With ωB97M-V//r2SCAN+rVV10, we obtain for adsorption structure of HCl on bare, non-hydroxylated α-Al2O3(1-102) (coverage 0.82 per nm², reacted: split into Cl (on Al) and H (on O), 1 Cl-H bond opened) (remark: not checked against measurements; other products may be lower) an energy of reactive adsorption from the gas phase, negative for exothermic adsorption of -2.02 eV.
With rev-vdW-DF2, we obtain for HCOOH on clean TiN(100) (coverage 0.86 per nm², reacted: split into CHO2 (on Ti) and H (on N), 1 O-H bond opened) (remark: the same calculation in r2SCAN+rVV10 missed its lab check; other products may be lower) an energy of reactive adsorption from the gas phase, negative for exothermic adsorption of -1.59 eV.
With ωB97M-V//r2SCAN+rVV10, we obtain for 2,2,6,6-tetramethyl-3,5-heptanedione (enol) adsorbed on Si0.5Ge0.5(100)-(2×1), with one H on each dimer atom (coverage 0.41 per nm², reacted: C11H21O2 (with H from the surface, on Si)) (remark: not checked against measurements; one random arrangement of the alloy; other products may be lower) an energy of reactive adsorption from the gas phase, negative for exothermic adsorption of -1.67 eV.
With r2SCAN+rVV10, we obtain for 1,3-dimethylimidazol-2-ylidene adsorbed on amorphous SiO2 with 4.1 OH per nm² (coverage 0.69 per nm², reacted: C5H9N2 (with H from the surface, unbound)) (remark: this method missed its lab check; one small patch, and a learned potential made the glass; the surface is metastable, as it has a lower form; other products may be lower) an energy of reactive adsorption from the gas phase, negative for exothermic adsorption of -2.22 eV.
Calculations on NF3 adsorbed on Si(111), with one H on each top Si atom (coverage 0.87 per nm², reacted: split into NF2 (on Si) and F (on Si), 1 F-N bond opened) with rev-vdW-DF2//r2SCAN+rVV10 (remark: not checked against measurements; other products may be lower) yield an energy of reactive adsorption from the gas phase, negative for exothermic adsorption of -2.25 eV.
Calculations on InMe3 adsorbed on hydroxylated rutile SnO2(110), with 4.7 terminal OH and 4.7 bridging OH per nm² (coverage 0.78 per nm², reacted: split into InCH3 (on O) and C2H6 (unbound), 2 In-C bonds opened and 1 C-C bond formed) with rev-vdW-DF2//r2SCAN+rVV10 (remark: not checked against measurements; electrons probably enter the slab's conduction band, so it's sensitive to the cell and method; depends on the slab's thickness; other products may be lower) yield an energy of reactive adsorption from the gas phase, negative for exothermic adsorption of -2.24 eV.
Calculations on the HBr adsorption complex on OH-covered amorphous HfO2, with 6.7 OH groups/nm² (coverage 0.84 per nm², reacted: split into Br (unbound) and H (on O), 1 Br-H bond opened) with r2SCAN+rVV10 (remark: not checked against measurements; one small patch, and a learned potential made the glass; other products may be lower) yield an energy of reactive adsorption from the gas phase, negative for exothermic adsorption of -1.47 eV.
Calculations on RuO4 on Ru(0001) with every fcc hollow filled by H (coverage 0.99 per nm², reacted: RuO4H (with H from the surface, on Ru)) with r2SCAN+rVV10 (remark: not checked against measurements; other products may be lower) yield an energy of reactive adsorption from the gas phase, negative for exothermic adsorption of -2.22 eV.
With vdW-DF2, we obtain for InCl3 on unpassivated, bare Cu(111) (coverage 1.14 per nm², reacted: split into InCl (on Cu) and 2 × Cl (on Cu), 2 In-Cl bonds opened) (remark: the same calculation in r2SCAN+rVV10 missed its lab check; counts from the monomer, though the vapour can be largely dimers; other products may be lower) an energy of reactive adsorption from the gas phase, negative for exothermic adsorption of -1.76 eV.
Calculations on Al(NMe2)3 adsorbed on hydroxylated anatase TiO2(001), with 4.7 terminal OH per nm² (coverage 0.78 per nm², reacted: AlC6H20N3 (with H2 from the surface, on O)) with HSE06-D3//r2SCAN+rVV10 (remark: not checked against measurements; the real surface's reconstruction is left out; counts from the monomer, though the vapour can be largely dimers; other products may be lower) yield an energy of reactive adsorption from the gas phase, negative for exothermic adsorption of -3.62 eV.
With r2SCAN+rVV10, we obtain for GeH4 adsorbed on bare AlN(10-10) (coverage 1.08 per nm², reacted: split into GeH3 (on N) and H (on Al), 1 Ge-H bond opened) (remark: not checked against measurements; other products may be lower) an energy of reactive adsorption from the gas phase, negative for exothermic adsorption of -2.05 eV.